Calculated properties

Within MACE-MPA-0 (machine-learned potential), InAuI4 (I-4) is found to have a C44 of 1.13 GPa, a Poisson's ratio from the Hill-averaged bulk and shear moduli of 0.329, a polycrystalline longitudinal sound velocity of 0.941 km s⁻¹, a shear sound speed (polycrystalline) of 0.475 km s⁻¹ and an elastic Debye temperature θ_D of 44.04 K.
Within MACE-MPA-0 (machine-learned potential), Sn4GaZnRh6 (P6/mmm) is found to have a C44 of 48.90 GPa, a Poisson's ratio from the Hill-averaged bulk and shear moduli of 0.303, a polycrystalline longitudinal sound velocity of 4.545 km s⁻¹, a shear sound speed (polycrystalline) of 2.417 km s⁻¹ and an elastic Debye temperature θ_D of 299.8 K.
CoLaBN (P4/nmm) was studied in MACE-MPA-0 (machine-learned potential), where its C44 equals 52.67 GPa, its Poisson's ratio from the Hill-averaged bulk and shear moduli equals 0.308, its polycrystalline longitudinal sound velocity equals 5.599 km s⁻¹, its shear sound speed (polycrystalline) equals 2.948 km s⁻¹ and its elastic Debye temperature θ_D equals 420.5 K.
BaCa3Se4 (P63/mmc) was studied in MACE-MPA-0 (machine-learned potential), where its C44 equals 31.18 GPa, its Poisson's ratio from the Hill-averaged bulk and shear moduli equals 0.243, its polycrystalline longitudinal sound velocity equals 4.509 km s⁻¹, its shear sound speed (polycrystalline) equals 2.626 km s⁻¹ and its elastic Debye temperature θ_D equals 281.9 K.
Within r2SCAN meta-GGA, Ca2PtAu (Fm-3m) is found to have a C44 of 30.86 GPa, a Poisson's ratio from the Hill-averaged bulk and shear moduli of 0.313, a polycrystalline longitudinal sound velocity of 3.429 km s⁻¹, a shear sound speed (polycrystalline) of 1.790 km s⁻¹ and an elastic Debye temperature θ_D of 212.2 K.
AgCu5Si (P4/mmm) was studied in PET-OMat-S (machine-learned potential), where its C44 equals 40.47 GPa, its Poisson's ratio from the Hill-averaged bulk and shear moduli equals 0.402, its polycrystalline longitudinal sound velocity equals 4.458 km s⁻¹, its shear sound speed (polycrystalline) equals 1.802 km s⁻¹ and its elastic Debye temperature θ_D equals 254.2 K.
BeZn3S4 (P-4m2) was studied in MACE-MPA-0+D3(BJ) (machine-learned potential), where its C44 equals 53.94 GPa, its Poisson's ratio from the Hill-averaged bulk and shear moduli equals 0.307, its polycrystalline longitudinal sound velocity equals 5.945 km s⁻¹, its shear sound speed (polycrystalline) equals 3.137 km s⁻¹ and its elastic Debye temperature θ_D equals 398.4 K.
Al6RhGe2 (P-62m) was studied in PET-OMAD-S (machine-learned potential), where its C44 equals 36.71 GPa, its Poisson's ratio from the Hill-averaged bulk and shear moduli equals 0.300, its polycrystalline longitudinal sound velocity equals 5.552 km s⁻¹, its shear sound speed (polycrystalline) equals 2.966 km s⁻¹ and its elastic Debye temperature θ_D equals 388.5 K.